Calculated properties

Task: estimate the HSE06 (partly with r2SCAN force constants) + T-matrix and Boltzmann transport result for the Sc(C) defect in 3C-silicon carbide (charge +1, Sc relaxed off the site, like an interstitial beside a vacancy, no free-carrier scattering, 1e20 defects/cm³, 300 K, relaxation-time approximation) (remark: the same calculation in r2SCAN missed its lab check on dopants that give free carriers; the defect's scattering is probably a little low; may not be converged in the phonon mesh; from a small supercell, whose images affect the defect strongly).
Answer: phonon frequency f_50 at 50% of the accumulated κ_ph 1.9 THz and MFP at the 50% point of the phonon thermal conductivity accumulation function 3200 nm

Q: What does HSE06 (partly with r2SCAN force constants) + T-matrix and Boltzmann transport give for the Ag(Ga) defect in hexagonal gallium nitride (charge -2, no free-carrier scattering, 1e20 defects/cm³, 300 K, relaxation-time approximation) (remark: the same calculation in r2SCAN missed its lab check on dopants that give free carriers; the defect's scattering is probably a little low)?
A: The phonon frequency f_50 at 50% of the accumulated κ_ph is 1.8 THz and the MFP at the 50% point of the phonon thermal conductivity accumulation function is 660 nm.

Task: estimate the r2SCAN + T-matrix and Boltzmann transport result for the P(N) defect in wurtzite indium nitride (neutral, 1e20 defects/cm³, 300 K, relaxation-time approximation) (remark: this method missed its lab check).
Answer: phonon frequency f_50 at 50% of the accumulated κ_ph 1.9 THz and MFP at the 50% point of the phonon thermal conductivity accumulation function 210 nm

Task: estimate the r2SCAN + T-matrix and Boltzmann transport result for the Be(Al) defect in α-alumina (charge -1, Be relaxed off the site, no free-carrier scattering, 1e20 defects/cm³, 300 K, relaxation-time approximation) (remark: this method missed its lab check on dopants that give free carriers; the defect's scattering is probably a little low).
Answer: phonon frequency f_50 at 50% of the accumulated κ_ph 4.5 THz and MFP at the 50% point of the phonon thermal conductivity accumulation function 58 nm

Task: estimate the r2SCAN + T-matrix and Boltzmann transport result for the C(B) defect in boron nitride (BN) in #216 (charge +1, no free-carrier scattering, 1e20 defects/cm³, 300 K, relaxation-time approximation) (remark: this method missed its lab check on dopants that give free carriers; the defect's scattering is probably a little low).
Answer: phonon frequency f_50 at 50% of the accumulated κ_ph 10 THz and MFP at the 50% point of the phonon thermal conductivity accumulation function 290 nm

Task: estimate the PBEsol (partly with r2SCAN force constants) + T-matrix and Boltzmann transport result for F on P's site in zinc-blende InP in F-43m (charge +2, F relaxed off the site, no free-carrier scattering, 1e20 defects/cm³, 300 K, relaxation-time approximation) (remark: the same calculation in r2SCAN missed its lab check on dopants that give free carriers; the defect's scattering is probably a little low; rough, as an atom is too loosely held to be harmonic).
Answer: phonon frequency f_50 at 50% of the accumulated κ_ph 0.86 THz and MFP at the 50% point of the phonon thermal conductivity accumulation function 98 nm

Task: estimate the r2SCAN + T-matrix and Boltzmann transport result for the Ta(Hf) defect in monoclinic hafnium oxide in #14 (charge +1, no free-carrier scattering, 1e20 defects/cm³, 300 K, relaxation-time approximation) (remark: this method missed its lab check on dopants that give free carriers; the defect's scattering is probably a little low; the change in the bonds probably reaches beyond the atoms calculated; the host's anharmonic force constants fit less well than usual).
Answer: phonon frequency f_50 at 50% of the accumulated κ_ph 2.3 THz and MFP at the 50% point of the phonon thermal conductivity accumulation function 41 nm

Task: estimate the r2SCAN + T-matrix and Boltzmann transport result for the Cu(i) defect in zinc-blende gallium arsenide in #216 (charge +1, no free-carrier scattering, 1e20 defects/cm³, 300 K, relaxation-time approximation) (remark: this method missed its lab check on dopants that give free carriers; the defect's scattering is probably a little low; rough, as an atom is too loosely held to be harmonic).
Answer: phonon frequency f_50 at 50% of the accumulated κ_ph 1.6 THz and MFP at the 50% point of the phonon thermal conductivity accumulation function 170 nm

Task: estimate the PBEsol (partly with r2SCAN force constants) + T-matrix and Boltzmann transport result for the C(Al) defect in zinc-blende aluminum phosphide in #216 (charge +1, no free-carrier scattering, 1e20 defects/cm³, 300 K, relaxation-time approximation) (remark: the same calculation in r2SCAN missed its lab check on dopants that give free carriers; the defect's scattering is probably a little low).
Answer: phonon frequency f_50 at 50% of the accumulated κ_ph 2.1 THz and MFP at the 50% point of the phonon thermal conductivity accumulation function 440 nm

Q: What does HSE06 (partly with r2SCAN force constants) + T-matrix and Boltzmann transport give for Sn on Si's site in beta-Si3N4 in P63/m (neutral, 1e20 defects/cm³, 300 K, relaxation-time approximation) (remark: the same calculation in r2SCAN missed its lab check; may not be converged in the phonon mesh; this method makes the pure crystal's conductivity far too high)?
A: The phonon frequency f_50 at 50% of the accumulated κ_ph is 2.9 THz and the MFP at the 50% point of the phonon thermal conductivity accumulation function is 110 nm.

Task: estimate the PBEsol (partly with r2SCAN force constants) + T-matrix and Boltzmann transport result for V on Al's site in wurtzite AlN in P63mc (neutral, 2 unpaired electrons, 1e20 defects/cm³, 300 K, relaxation-time approximation) (remark: the same calculation in r2SCAN missed its lab check; leaves out scattering by the defect's spin or reorientation).
Answer: phonon frequency f_50 at 50% of the accumulated κ_ph 3.6 THz and MFP at the 50% point of the phonon thermal conductivity accumulation function 300 nm

Task: estimate the PBEsol (partly with r2SCAN force constants) + T-matrix and Boltzmann transport result for the Sb(Mg) defect in magnesium oxide (MgO) in #225 (charge +1, no free-carrier scattering, 1e20 defects/cm³, 300 K, relaxation-time approximation) (remark: the same calculation in r2SCAN missed its lab check on dopants that give free carriers; the defect's scattering is probably a little low).
Answer: phonon frequency f_50 at 50% of the accumulated κ_ph 6.2 THz and MFP at the 50% point of the phonon thermal conductivity accumulation function 21 nm

Q: What does HSE06 (partly with r2SCAN force constants) + T-matrix and Boltzmann transport give for the Ge(Zn) defect in wurtzite zinc oxide (charge +2, no free-carrier scattering, 1e20 defects/cm³, 300 K, relaxation-time approximation) (remark: the same calculation in r2SCAN missed its lab check on dopants that give free carriers; the defect's scattering is probably a little low)?
A: The phonon frequency f_50 at 50% of the accumulated κ_ph is 1.8 THz and the MFP at the 50% point of the phonon thermal conductivity accumulation function is 190 nm.

Task: estimate the r2SCAN + T-matrix and Boltzmann transport result for a vacancy on B's site in cubic BAs in F-43m (charge -3, no free-carrier scattering, 1e20 defects/cm³, 300 K, relaxation-time approximation) (remark: this method missed its lab check on dopants that give free carriers; a lower structure may have been missed; this charge state may not be the stable one).
Answer: phonon frequency f_50 at 50% of the accumulated κ_ph 1.9 THz and MFP at the 50% point of the phonon thermal conductivity accumulation function 610 nm

Q: What does HSE06 (partly with r2SCAN force constants) + T-matrix and Boltzmann transport give for the Ge(In) defect in bixbyite indium oxide in #206 (S6-symmetric In site, charge +1, no free-carrier scattering, 1e20 defects/cm³, 300 K, relaxation-time approximation) (remark: the same calculation in r2SCAN missed its lab check on dopants that give free carriers; the defect's scattering is probably a little low)?
A: The phonon frequency f_50 at 50% of the accumulated κ_ph is 1.5 THz and the MFP at the 50% point of the phonon thermal conductivity accumulation function is 120 nm.

Q: What does PBEsol (partly with r2SCAN force constants) + T-matrix and Boltzmann transport give for C on In's site in zinc-blende InAs in F-43m (charge +1, no free-carrier scattering, 1e20 defects/cm³, 300 K, relaxation-time approximation) (remark: the same calculation in r2SCAN missed its lab check on dopants that give free carriers; the defect's scattering is probably a little low; from a small supercell, whose images affect the defect strongly; the host's gap nearly or wholly closes in this functional)?
A: The phonon frequency f_50 at 50% of the accumulated κ_ph is 0.83 THz and the MFP at the 50% point of the phonon thermal conductivity accumulation function is 400 nm.

Task: estimate the PBEsol (partly with r2SCAN force constants) + T-matrix and Boltzmann transport result for interstitial W in C in Fd-3m (neutral, 1e20 defects/cm³, 300 K, relaxation-time approximation) (remark: the same calculation in r2SCAN missed its lab check; from a small supercell, whose images affect the defect strongly).
Answer: phonon frequency f_50 at 50% of the accumulated κ_ph 12 THz and MFP at the 50% point of the phonon thermal conductivity accumulation function 110 nm

Task: estimate the HSE06 (partly with r2SCAN force constants) + T-matrix and Boltzmann transport result for Ta on Si's site in zinc-blende GeSi in F-43m (ordered model, charge +1, Ta relaxed off the site, like an interstitial beside a vacancy, no free-carrier scattering, 1e20 defects/cm³, 300 K, relaxation-time approximation) (remark: the same calculation in r2SCAN missed its lab check on dopants that give free carriers; from a small supercell, whose images affect the defect strongly; the real, disordered material conducts heat much less well).
Answer: phonon frequency f_50 at 50% of the accumulated κ_ph 1.1 THz and MFP at the 50% point of the phonon thermal conductivity accumulation function 1100 nm

Q: What does r2SCAN + T-matrix and Boltzmann transport give for S on Si's site in diamond cubic Si in Fd-3m (charge +2, no free-carrier scattering, 1e20 defects/cm³, 300 K, relaxation-time approximation) (remark: this method missed its lab check on dopants that give free carriers)?
A: The phonon frequency f_50 at 50% of the accumulated κ_ph is 2.1 THz and the MFP at the 50% point of the phonon thermal conductivity accumulation function is 920 nm.

Q: What does HSE06 (partly with r2SCAN force constants) + T-matrix and Boltzmann transport give for interstitial H in wurtzite BeO in P63mc (charge -1, no free-carrier scattering, 1e20 defects/cm³, 300 K, relaxation-time approximation) (remark: the same calculation in r2SCAN missed its lab check on dopants that give free carriers; the defect's scattering is probably a little low)?
A: The phonon frequency f_50 at 50% of the accumulated κ_ph is 7.3 THz and the MFP at the 50% point of the phonon thermal conductivity accumulation function is 81 nm.

Q: What does PBEsol (partly with r2SCAN force constants) + T-matrix and Boltzmann transport give for aluminum vacancies in B3 aluminum antimonide (charge -3, no free-carrier scattering, 1e20 defects/cm³, 300 K, relaxation-time approximation) (remark: the same calculation in r2SCAN missed its lab check on dopants that give free carriers; the defect's scattering is probably a little low; the change in the bonds probably reaches beyond the atoms calculated; from a small supercell, whose images affect the defect strongly; a lower structure may have been missed; this charge state may not be the stable one)?
A: The phonon frequency f_50 at 50% of the accumulated κ_ph is 0.84 THz and the MFP at the 50% point of the phonon thermal conductivity accumulation function is 530 nm.

Q: What does HSE06 (partly with r2SCAN force constants) + T-matrix and Boltzmann transport give for the Sb(As) defect in zinc-blende aluminum arsenide (neutral, 1e20 defects/cm³, 300 K, relaxation-time approximation) (remark: the same calculation in r2SCAN missed its lab check)?
A: The phonon frequency f_50 at 50% of the accumulated κ_ph is 1.9 THz and the MFP at the 50% point of the phonon thermal conductivity accumulation function is 270 nm.